{"compound": "α-cristobalite SiO2(101) surface with 2.4 OSi(CH3)3 and 2.4 OH groups per nm²", "system": "C atom (in a molecule with no bond to the surface; bonded to 3 H and N; C-N 1.45 Å; one of 7 alike) of intact adsorbed Sn(NMe2)4, coverage 0.61 × 10¹⁴ cm⁻²", "method": "PBEsol ΔSCF on r²SCAN+rVV10 geometries", "remark": "not checked against measurements; one of several forms of this termination; at best metastable, as a reacted form is lower", "shift in C 1s binding energy from that of C bonded to 3 H and N in tetrakis(dimethylamido)tin(IV) vapour [eV]": -0.55}